When Pt(Al) in Ti2AlN MAX phase (doped with 12.5% platinum) is calculated with HSE06, the density of states within about 0.4 eV of the Fermi level is 0.322 states/eV per atom.
When tetragonal SrRhAl4Si2 (P4/mmm, tetragonal) is calculated with r2SCAN, the density of states within about 0.4 eV of the Fermi level is 0.218 states/eV per atom.
When Ni substituting for Ru in Sc3Ru2Cu (P4/mmm) (25% Ni) is calculated with PBEsol, the density of states within about 0.4 eV of the Fermi level is 0.575 states/eV per atom.
We ran r2SCAN on trigonal Nb4IrRhAl6 (P-3m1, trigonal) and found that its density of states within about 0.4 eV of the Fermi level is 0.529 states/eV per atom and its energy of mixing from Nb2IrAl3 and Nb2RhAl3 in the P63/mmc structure is 0.296 meV/atom.
We ran r2SCAN on O(N) (site 1 of 5) in triclinic Ti2Nb4CN5 (P1, triclinic) (sublattice concentration 1/15) and found that its density of states within about 0.4 eV of the Fermi level is 0.399 states/eV per atom.
We ran r2SCAN+SOC on Cd substituting for Cu (next to 2 Al, 6 Cu and 4 Pt) in Pt4Cu5Al (P-1) (1 in 15) and found that its density of states within about 0.4 eV of the Fermi level is 0.344 states/eV per atom.
We ran HSE06 on cubic MgCu6O8 (Fm-3m, cubic) and found that its density of states within about 0.4 eV of the Fermi level is 0.345 states/eV per atom.
We ran HSE06 on orthorhombic AgCu2GaS4 (Pmn21, orthorhombic) and found that its density of states within about 0.4 eV of the Fermi level is 0.478 states/eV per atom.